clean rutile TiO₂(110) surface, top Ti atom (originally bonded to 5 O) carrying 2 CF3COO (the surface has 2 H on its O atoms), surface unit cell of 1.15 nm²
functional: r2SCAN+rVV10
remark: a state may be metastable; sensitive to the slab's thickness
Bader atomic charge of Ti: 2.36 e
summed ligand Bader charge: -1.38 e
outward atomic displacement of Ti: 0.64 Å
length of the shortest bond between Ti and a surface atom: 1.91 Å
CN of Ti to the surface (remaining bonds, excluding ligands): 5

2H-tungsten diselenide [P6₃/mmc, no. 194], Ti atom occupying a W lattice site
functional: r2SCAN+rVV10
remark: this charge state isn't settled
Bader charge of the Ti atom in charge state 0: 1.56 e